Computed values

Crystal, Case, Method, Remark, Molecular ΔE_ads (negative for binding) [eV]
bare W(110), "(cyclopentadienyl)trimethoxohafnium adsorbed on a full inhibitor layer of bis(dimethylamino)dimethylsilane (bound by SiMe2(NMe2)2 → SiC4H12N* + C2H6N*; 1.3 per nm²), 1.48 nm² cell", optB88-vdW//r²SCAN+rVV10, not checked against measurements, -0.79
clean Cu(111), "tetrakis(dimethylamido)hafnium adsorbed on a full inhibitor layer of iodoethane (bound by EtI → C2H5* + I*; 2.7 per nm²), 1.48 nm² cell", optB88-vdW//r²SCAN+rVV10, not checked against measurements, -0.89
amorphous SiO2 with 4.1 F per nm², "Mo(CO)6 adsorbed, 1.45 nm² cell", r²SCAN+rVV10, not checked against measurements; one patch of a glass that a learned potential made; the slab has a lower form, -0.66
amorphous Al2O3 with 7.2 OH per nm², "MoO2Cl2 adsorbed on a full inhibitor layer of (dimethylamino)trimethylsilane (bound by SiMe3(NMe2) + H* → SiC3H9* + C2H7N; 2.7 per nm²), 1.11 nm² cell", ωB97M-V//r²SCAN+rVV10, not checked against measurements; one patch of a glass that a learned potential made; the slab has a lower form, -0.69
bare Ru(0001), "(cyclopentadienyl)tris(dimethylamido)hafnium adsorbed on a full inhibitor layer of ethanethiol (bound by EtSH → C2H5S* + ½ H2; 6.3 per nm²), less one molecule per cell,, 1.57 nm² cell", optB88-vdW//r²SCAN+rVV10, not checked against measurements, -0.85
bare NiAl(110), "tetrakis(dimethylamido)hafnium adsorbed on a full inhibitor layer of aniline (bound by aniline → C6H6N* + ½ H2; 4.3 per nm²), less one molecule per cell,, 0.92 nm² cell", optB88-vdW//r²SCAN+rVV10, not checked against measurements; crowded by its periodic images, -1.09
bare TiN(100) slab, "RuO4 adsorbed on a full inhibitor layer of 1,2,4-triazole (bound by triazole → C2H2N3* + ½ H2; 5.6 per nm²), 1.78 nm² cell", r²SCAN+rVV10, not checked against measurements, -0.53
amorphous Si3N4 with 4.3 NH2 and 4.3 NH per nm², "(ethylcyclopentadienyl)(pyrrolyl)ruthenium adsorbed on a full inhibitor layer of acetic acid (bound by AcOH + NH2* → C2H3O2* + NH3; 4.3 per nm²), 1.16 nm² cell", HSE06-D3(BJ)//r²SCAN+rVV10, not checked against measurements; one patch of a glass that a learned potential made; the slab has a lower form, -0.91
clean Mo(110), "tricarbonyl(trimethylenemethane)ruthenium adsorbed on a full inhibitor layer of aniline (bound by aniline → C6H6N* + ½ H2; 2.6 per nm²), 1.54 nm² cell", rev-vdW-DF2//r²SCAN+rVV10, not checked against measurements, -0.43
amorphous HfO2 with 6.7 OH per nm², "HfCl4 adsorbed on a full inhibitor layer of benzenethiol (bound by PhSH + OH* → C6H5S* + H2O; 4.2 per nm²), less one molecule per cell,, 1.19 nm² cell", ωB97M-V//r²SCAN+rVV10, not checked against measurements; one patch of a glass that a learned potential made, -1.61